DFT results

Within RPBE, V2RuFe (P4/mmm) is found to have a density of states within about 0.2 eV of the Fermi level of 1.158 states/eV per atom, a spin polarisation near the Fermi level of 28.41 % and a largest spin moment on one atom of 1.846 μB.

Cu1 O1 Te1 Y1 (P3m1) was studied in DFT (PBE), where its lattice constant a equals 4.006 Å, its lattice constant c equals 6.178 Å, its density equals 5.726 g/cm³ and its mean distance to the nearest neighbour equals 2.253 Å.

A sheet of PbO (+2% uniaxial strain along a shortest lattice vector) was studied in r2SCAN meta-GGA, where its lowest optical phonon at the zone centre (negative if imaginary) equals -60.29 cm⁻¹.

CdI2-type HfSe2 (ε_[11-20] = +1.6%, uniaxial) was studied in PET-MAD-S 1.6+D3(BJ) (machine-learned potential) (remark: without LO-TO splitting), where its highest zone-center phonon equals 224 cm-1.

InBSF4 (F-43m) was studied in r2SCAN meta-GGA (remark: doubtful: it includes the strain energy of another functional's geometry), where its formation energy equals -2.02 eV/atom.

Within MACE-MPA-0 (machine-learned potential), Ag2 Li1 Sb1 (Fm-3m) is found to have a lowest optical phonon at the zone centre (negative if imaginary) of 75.46 cm⁻¹.

Within DFT-LDA, LaYAl2O6 (R32) (+2.4% biaxial strain in the (0001) plane) is found to have a calculated smallest direct gap of 4.422 eV.

Within PET-OMAD-S (machine-learned potential), O6 Si1 Sn1 Zn2 (R3) (biaxial ε∥ = +1.6%, (0001) plane) is found to have an energy relative to the unstrained cell of 6.800 meV/atom and a mean in-plane stress, positive in tension of 6.563 GPa.